Computed values

At the optB88-vdW//rev-vdW-DF2 level, the dissociation of adsorbed Mo(CH₂CHCHCH₂)₃ into adsorbed Mo(CH₂CHCHCH₂)₂(CH₂CHCCH₂) and H on CH₂CHCHCH₂-precovered Mo(110) (1.7 CH₂CHCHCH₂ per nm²) (slab cell with a surface area of 1.75 nm²) (remark: the same calculation in rev-vdW-DF2 missed its lab check on clean surfaces' barriers; any barrier to entering the layer is left out) shows a transition-state energy referenced to the vapor-phase reactant of -2.84 eV.